Task: estimate the DFT-PBEsol result for CdZnSSe [Pmc2$_1$, No. 26] (remark: doubtful).
Answer: mean electronic dielectric constant ε$_∞$ 6.946 and long-wavelength index of refraction (isotropic average) 2.635

Task: estimate the DFT-PBEsol result for AlGaAs2 [P3m1] (on the lattice of AlGaP2) (remark: doubtful).
Answer: mean electronic dielectric constant ε$_∞$ 10.45 and long-wavelength index of refraction (isotropic average) 3.233